compound, symmetry, case, functional, remark, result
clean Si(100)-p(2×2) with buckled dimers, -, "Si atom (bonded to 3 C and N) of intact adsorbed SiMe3(NMe2), surface coverage 0.85 nm⁻²", PBEsol ΔSCF on r2SCAN+rVV10 geometries, not checked against measurements, "EB(Si 2p3/2) − EB(Si 2p3/2, Si bonded to N and 3 C in SiMe3(NMe2) gas) 0.73 eV"
reaction 2 NiCp2(g) + Si2H6(g) → Ni2Si(s) + cyclo[CH(SiH3)CHCHCHCH](g) + 3 CpH(g), -, -, ωB97M(2) with measured sublimation enthalpies and rev-vdW-DF2's formation energy of the solid, the same calculation in ωB97M-V missed its lab check, enthalpy of reaction at 298 K -1.70 eV
SiH3I adsorbed on Si/Ti-terminated C54-TiSi2(131) (axes a < b < c), -, -, detailed balance with unit sticking on rev-vdW-DF2, "this method missed its lab check on binding energies; some starts fell apart, so it may be short-lived", log10 of the thermal desorption rate constant k_des in s⁻¹ at 200 °C -1.7; log10 of the thermal desorption rate constant k_des in s⁻¹ at 300 °C 1.4; log10 of the thermal desorption rate constant k_des in s⁻¹ at 400 °C 3.6
reaction CH3C(O)CHC(CH2)O* + O* → CH2C(O)CHC(CH2)O* + OH* on the Ru(10-11) surface, -, -, harmonic transition-state theory on RPBE//rev-vdW-DF2, -, "log₁₀(k1/s⁻¹), forward step, per site with θ = 1 for each adsorbed reactant, T = 200 °C 0.7; log₁₀(k1/s⁻¹), forward step, per site with θ = 1 for each adsorbed reactant, T = 300 °C 2.8; log₁₀(k1/s⁻¹), forward step, per site with θ = 1 for each adsorbed reactant, T = 400 °C 4.3; lg(k_rev/s⁻¹) at 300 °C, site-normalised, unit coverages 5.6"
pseudomorphic Ti on Ta(100), -, -, r2SCAN+rVV10, this method missed its lab check on wetting, "layer 1 addition energy per atom, relative to the equilibrium bulk metal (negative: wets) -0.62 eV; layer-resolved formation energy per atom, ML 2, relative to unstrained bulk metal 0.24 eV; layer-resolved formation energy per atom, ML 3, relative to unstrained bulk metal 0.06 eV; difference in surface energy between the 1 ML-covered and clean substrate, film atoms referenced to the bulk metal -0.91 J m-2; adsorption energy per atom of the first monolayer, free-atom reference (positive = exothermic) 5.49 eV; overlayer-to-subsurface energy difference per atom, E_sub − E_surf, for the first ML capped by one substrate layer 0.87 eV"
solid InF3, R-3c, etch reaction InF3(s) + 3 H2(g) → InH3(g) + 3 HF(g), HSE06-D3(BJ)//r2SCAN+rVV10, only r2SCAN+rVV10 has a lab check's verdict, "overall reaction energy, normalized per atom removed 4.12 eV"
rock-salt MgO with 1 Be for Mg in 16 formula units, -, "(111) film clamped to the lattice of TiN, space group Cm, pseudocubic axes a ≤ b ≤ c", PBEsol, the same calculation in PBEsol on the r2SCAN+rVV10 structure missed its lab check, electronic contribution to the permittivity along a 3.20; bb component of the electronic dielectric tensor 3.20; c-axis electronic dielectric constant 3.20
adsorbate-free W(110) against non-crystalline Si3N4 with 4.3 NH2 and 4.3 NH per square nanometre, -, "initial uptake of HfCl4 after the inhibitor 1,3-dimethylimidazol-2-ylidene (100 Pa; a full layer wherever it stays), 10 Pa precursor partial pressure", transition-state theory on rev-vdW-DF2//r2SCAN+rVV10 (no better than guessing on published processes), "this method missed its lab check on sticking probabilities; first steps on ideal surfaces, not a film's selectivity; one patch of a glass that a learned potential made; the limits are for a further step that takes 1 s or no time; the slab has a lower form; this approach missed its lab check on selectivity; uptake on Si3N4 may be too high; uptake on W(110) is rough", minimum log10 ratio of the uptake rate on W(110) to that on Si3N4 at 150 °C -16.3; minimum log10 ratio of the uptake rate on W(110) to that on Si3N4 at 250 °C -16.6; minimum log10 ratio of the uptake rate on W(110) to that on Si3N4 at 350 °C -16.8; upper estimate of log10 of the uptake rate on W(110) relative to Si3N4 at 150 °C -7.5; upper estimate of log10 of the uptake rate on W(110) relative to Si3N4 at 250 °C -7.0; upper estimate of log10 of the uptake rate on W(110) relative to Si3N4 at 350 °C -6.5